{"formula": "AlCu", "sg": "R-3m, No. 166", "case": "(11-20) surface, 7.0 Å thick film", "xc": "LDA", "remark": "doubtful: it includes the strain energy of another functional's geometry", "E_surf [J m⁻²]": 1.35}
{"formula": "rutile germania", "sg": "P4_2/mnm, No. 136", "case": "(001) surface, 5.8 Å thick film", "xc": "PBEsol", "E_surf [J m⁻²]": 1.48}
{"formula": "Ag2PdO2", "sg": "Immm, No. 71", "case": "(100) surface, 9.2 Å thick film", "xc": "r²SCAN", "E_surf [J m⁻²]": 1.42}
{"formula": "HfTiO4", "sg": "Pc", "case": "(010) surface, 4.7 Å film", "xc": "PBE", "remark": "doubtful: it includes the strain energy of another functional's geometry", "E_surf [J m⁻²]": 0.83}